Cu3Na2FrP2 (R-3m), point defect Ba_Fr, 1 of 4 replaced
functional: PBEsol
substitution energy: -0.9 eV

K2HF (R-3m), (10-10) surface, 6.7 Å film
functional: HSE06
surface energy σ: 0.4 J m-2